Computed values

compound & system & method & remark & substrate kinetic energy E$_k$ at 113.7 fs [eV] & substrate kinetic energy E$_k$ at 136.4 fs [eV] & substrate kinetic energy E$_k$ at 193.3 fs [eV] & substrate kinetic energy E$_k$ at 246.8 fs [eV] & substrate kinetic energy E$_k$ at 299.8 fs [eV] & substrate kinetic energy E$_k$ at 353.2 fs [eV] \\
\hline
bare Pt(111) slab & one impact of a neutral 6.8 eV Xe atom, incident at 45° from the normal, on a line that passes 1.59 Å from Pt at the top and 1.69 Å from Pt at the top, slab at 0 K, depths below the host's highest atom, negative above it & r2SCAN molecular dynamics & one trajectory, not a mean & 0.45 & 1.39 & 1.20 & 0.86 & 1.03 & 1.55 \\